SrZnOTe (Pnma, no. 62) by r²SCAN -> gap slope with pressure 88.4 meV/GPa, calculated gap slope with log volume -4.42 eV, calculated least direct gap slope with log volume -4.42 eV, hydrostatic bulk modulus 50.0 GPa
NaFeP2O6F2 (P21/c, no. 14) by r²SCAN+U shifted to the HSE06 gap -> refractive index at long wavelengths 1.62, electronic permittivity 2.64, refractive index at 589 nm 1.65, birefringence at long wavelengths 0.013, birefringence at 589 nm 0.015, Abbe number 28
TiCoPtGa (F-43m, no. 216) by r²SCAN -> wavelength (dip in reflectance) 460 nm, reflectance (dip in reflectance) 48 %
HfNi15 (P4/mmm, no. 123) by r²SCAN -> volume 11.1 Å³ per atom
Y4FeGa6Ge6 (Im-3m, no. 229) by r²SCAN -> log moment slope with log volume 1.74, hydrostatic bulk modulus 81.1 GPa
Ti8CN2 (C2/m) by r²SCAN -> nearest neighbours (Ti–N) 2.04 Å, nearest neighbours (Ti–C) 2.09 Å
Sc5NiIn4 (P4/mmm) by r²SCAN -> colour CIELAB (L*) 74, colour CIELAB (a*) -1, colour CIELAB (b*) -3, colour CIELAB (C*) 3
Bi2MnTe4 (C2/m, no. 12) by r²SCAN+rVV10 -> magnetic moment 0.00 μB per atom
Ba2Cu2In (Cmmm, no. 65) by r²SCAN -> volume 29.8 Å³ per atom
HfTe4Br6 (P-1, no. 2) by r²SCAN+rVV10 -> volume 35.2 Å³ per atom
Zn2Ti3O8 (C2/m, no. 12) by r²SCAN -> electron mass (along b) 1.1 m_e, electron mass (at 11° from a) 1.5 m_e, electron mass (at 11° from the normal to the ab plane) 4.7 m_e
C5H3AgBrNO3S (C2/c, no. 15) by r²SCAN + spin-orbit coupling -> valence spin splitting 0.00 meV, valence spin splitting coefficient α 0.00 eV Å, conduction spin splitting 0.00 meV, conduction spin splitting coefficient α 0.00 eV Å
ZrCoNiGa (F-43m, no. 216) by HSE -> calculated gap of one spin 1.28 eV
Ag3TiF8 (C222, no. 21) by r²SCAN -> formation energy -2.21 eV per atom
BaAg2InGe (Imm2) by r²SCAN -> unscreened plasma energy of free electrons 3.99 eV, least unscreened plasma energy over polarisations 3.26 eV, lowest plasmon 10.40 eV, sunlight absorbed by an opaque piece 47 %, daylight through a 10 nm film 21 %, width of hyperbolic range 0.00 eV
C14H16CoN6O4S2 (P-1) by r²SCAN+rVV10 -> calculated band gap 1.66 eV